Calculated properties

Compound & Space group & System & Method & Remark & Lowest eigenvalue of the saddle-point elastic dipole tensor relative to the orientation-averaged ground state (positive for lattice expansion) [eV] & Second-largest eigenvalue of the migration dipole tensor P$_{sad}$ − ⟨P$_{gs}$⟩, ground state averaged over its orientations, positive sign for dilation [eV] & Largest principal value of the saddle-point elastic dipole tensor relative to the orientationally averaged ground-state dipole tensor (positive for lattice expansion) [eV] \\
\hline
beta-silicon nitride & - & hydrogen diffusing interstitially, path: the lowest for long-range travel along one line, charge -1 & PBEsol & not checked against measurements & -13.3 & -8.1 & 0.6 \\
MnP-type NiSi & Pnma & Ru migration by the vacancy mechanism, path: the lowest for long-range travel along one line, on Ni's site, paired with a vacancy of Ni & r2SCAN & a rival form or path lies close; not checked against measurements & -1.7 & 3.8 & 5.7 \\
zinc-blende SiGe & F-43m & B migration by the interstitial mechanism, an ordered alloy, path: the lowest for long-range travel, charge +1 & HSE06 & a rival form or path lies close; not checked against measurements & -9.9 & -7.8 & 9.7 \\
hcp Ru & P63/mmc & Pt migration by the vacancy mechanism, path: the lowest for long-range travel within one plane, on Ru's site, paired with a vacancy of Ru & RPBE & a rival form or path lies close; the same calculation in PBEsol missed its lab check & 1.1 & 5.8 & 9.6 \\
baddeleyite (zirconium dioxide) & - & tin diffusing interstitially, path: the lowest for long-range travel along one line, charge +4 & r2SCAN & not checked against measurements & 0.7 & 5.3 & 18.5 \\
IGZO & P2/m, #10 & bromine diffusing interstitially, with its cations ordered, path: the lowest for long-range travel along one line, charge +1 & HSE06 & a rival form or path lies close; not checked against measurements & -16.2 & -3.4 & 4.6 \\
zinc-blende indium(III) phosphide & - & diffusion of indium-site tin via indium vacancies, path: the lowest for long-range travel, charge -2 & PBEsol & the same calculation in r2SCAN missed its lab check & -1.4 & 0.9 & 5.6 \\
α-cobalt & - & diffusion of cobalt-site silver via cobalt vacancies, path: the lowest for long-range travel within one plane & PBEsol & a rival form or path lies close; the same calculation in RPBE missed its lab check & -2.1 & 3.6 & 6.2 \\
beta-Ga2O3 & C2/m & Mg migration by the vacancy mechanism, path: the lowest for long-range travel along one line, on Ga's site, paired with a vacancy of Ga, charge -4 & r2SCAN & the pair may not be bound; a rival form or path lies close; not checked against measurements & -10.2 & -0.4 & 2.9 \\
zinc-blende gallium(III) arsenide & - & diffusion of arsenic-site nitrogen via arsenic vacancies, path: the lowest for long-range travel, charge +1 & HSE06 & a rival form or path lies close; the same calculation in r2SCAN missed its lab check & -3.5 & 3.3 & 12.8 \\
C54 TiSi2 & Fddd & Pt migration by the vacancy mechanism, path: the lowest for long-range travel along one line, on Ti's site, paired with a vacancy of Ti & PBEsol & a rival form or path lies close; not checked against measurements & -0.8 & 7.1 & 18.3 \\
alpha-Ti & P63/mmc & Re migration by the vacancy mechanism, path: the lowest for long-range travel within one plane, on Ti's site, paired with a vacancy of Ti & PBEsol & a rival form or path lies close; this method missed its lab check & -5.0 & -0.7 & 4.0 \\